First-principles data

At the RPBE level, interstitial C at the (103)[010] symmetric tilt grain boundary in C11b WSi2 (one solute atom per 1.00 nm²) (remark: not checked against measurements) shows a segregation energy from an interstitial site in bulk WSi2 (negative if bound) (most stable site) of -2.61 eV.